Calculated properties

compound  case  functional  remark  ΔE_rxn (separated reactants → adsorbed products) [eV]
bare Ru(0001)  reaction Ru(chd)(CO)3 → C9H7O3Ru* + H* (by C-H scission; Ru(chd)(CO)3 = tricarbonyl(1,3-cyclohexadiene)ruthenium) at a full inhibitor layer of ethanol (bound by EtOH → C2H5O* + ½ H2; 5.7 per nm²), 1.57 nm² cell  optB88-vdW//r2SCAN+rVV10  not checked against measurements; no path to this product was searched; the inhibitors move aside, over an unknown barrier  -1.30